compound & space group & system & functional & remark & electron effective mass [electron masses] \\
\hline
ScCsSe$_{2}$O$_{8}$ & P-3m1, #164 & - & MS2 & - & 0.63 \\
Ga$_{2}$B$_{6}$N$_{5}$P$_{3}$ & P3m1, #156 & - & TASK & - & 0.35 \\
CSe$_{2}$ (carbon diselenide) & P4$_{2}$/mnm, #136 & - & TASK & doubtful & 1.59 \\
BaCaGeS4 & P21/m & -1% uniaxial strain along [100] & PBEsol & - & 0.71 \\
VOBr$_{3}$ & Aem2, #39 & - & rev-vdW-DF2 & doubtful & 3.03 \\
CaIn$_{2}$GeO$_{6}$ & R-3, #148 & - & AK13 & - & 0.47 \\
C$_{4}$H$_{10}$F$_{4}$PbS$_{2}$ & P2$_{1}$/c, #14 & - & r2SCAN+rVV10+SOC & doubtful: the result may have an error that comes from the set-up or the analysis & 5.13 \\
NaAlSe$_{2}$ & I-42d, #122 & uniaxially strained by -0.8% along [110] & HSE06 & - & 0.23 \\
Na$_{3}$P (trisodium phosphide) & Pm-3m, #221 & - & revTPSS & - & 0.19 \\
TlSbF6 & R-3 & - & r2SCAN & - & 1.00 \\
Cs$_{3}$PSeS$_{2}$ & Cm, #8 & Cm site ordering, fraction of unlike pairs = 33% & LDA & - & 0.66 \\
RuP4 & C2221 & - & PBEsol & - & 0.33 \\
H3Se2 & P1 & at 4 GPa & rev-vdW-DF2 & - & 0.27 \\
Cs$_{6}$OSe$_{2}$ & P-3m1, #164 & - & HSE06 & - & 0.33 \\
BeCd$_{4}$S$_{5}$ & I-4, #82 & under biaxial strain of +0.75% in the (001) plane & PBEsol & - & 0.16 \\
Fr$_{4}$ZnP$_{2}$ & R-3m, #166 & - & r2SCAN & - & 0.24 \\
C$_{34}$H$_{16}$ & P2$_{1}$/c, #14 & under biaxial strain of -0.75% in the (001) plane & r2SCAN+D3(BJ) & - & 1.24 \\
Sc$_{2}$InGa$_{2}$N$_{5}$ & I4mm, #107 & - & r2SCAN & - & 0.32 \\
PbLa$_{2}$Nb$_{2}$O$_{9}$ & I4/mmm, #139 & constrained to the BaLa$_{2}$Nb$_{2}$O$_{9}$ lattice & rMS-RPBEl & - & 0.46 \\
Ga$_{4}$Al$_{3}$P$_{6}$As & R3m, #160 & +1% biaxial strain parallel to (10-10), zero out-of-plane strain & r2SCAN & doubtful & 0.38 \\
GaSiO$_{3}$ & P-31m, #162 & - & PBEsol & - & 0.39 \\
SrPbZr$_{3}$O$_{8}$ & Cm, #8 & - & PBEsol & - & 1.66 \\
W2Mo2Se3Te5 & P3m1 & -3% biaxial strain in the (0001) plane & optB88-vdW & - & 0.49 \\
In4Al3P4As3 & R3m & - & r2SCAN & - & 0.11 \\